TaW4 (space group No. 139) | DFT (r2SCAN) | enthalpy of formation: -0.08 eV/atom
LuWF6 (space group No. 225) | DFT-PBEsol | enthalpy of formation: -2.76 eV/atom
ZnIn2S2Se2 (space group No. 1) | MACE-MPA-0 (machine-learned potential) | enthalpy of formation: -0.62 eV/atom
Ba2Au (space group No. 139) | DFT-PBEsol | enthalpy of formation: -0.49 eV/atom
CdSnTe2 (space group No. 166) | hybrid DFT (HSE06) (remark: doubtful: it includes the strain energy of another functional's geometry) | enthalpy of formation: -0.33 eV/atom
BeOsSi (space group No. 107) | N12 | enthalpy of formation: -0.62 eV/atom
Sn3CSi (space group R3m) | SevenNet-l3i5 (machine-learned potential) | enthalpy of formation: 0.55 eV/atom
In2BN2As (space group No. 156) | PET-OMat-S (machine-learned potential) | enthalpy of formation: 0.18 eV/atom